First-principles data

| Compound | Space group | Case | Functional | Remark | Structural relaxation energy of the q = 0 state from the atomic positions of the q = -1 state [eV] | Electron–phonon coupling strength (Huang–Rhys factor) in charge state 0, from the geometry of charge state -1 | Effective phonon frequency ħΩ for charge state 0 in the 0/-1 configuration coordinate diagram [meV] | Effective phonon frequency ħΩ for charge state -1 in the 0/-1 configuration coordinate diagram [meV] |
|---|---|---|---|---|---|---|---|---|
| monoclinic HfO2 | P21/c | F on O's site next to Lu on Hf's site, on the O site with 3 Hf neighbours at a mean 2.08 Å, net spin 0 μB at charge 0 and 1 μB at charge -1 | DFT-r2SCAN | depends on the cell's size; one charge would lose its carrier to a band; such values missed their lab check | 0.82 | 19 | 33 | 22 |